Calculated properties

Compound  Symmetry  System  Functional  Ionization potential [eV]
InGaAsSb  R3m, rhombohedral  (11-20)-oriented surface, 8.6 Å thick film  PW91  4.8
Pb₂ZrTiO₆  Amm2, orthorhombic  (010)-oriented surface, 16.0 Å thick film  PBEsol  5.5
CdMgSTe  P3m1, trigonal  (11-20)-oriented surface, 6.5 Å thick film  PBE+D3  5.6
Al₃As₂Sb  Imm2, orthorhombic  (100)-oriented surface, 6.2 Å thick film  HSE06  5.6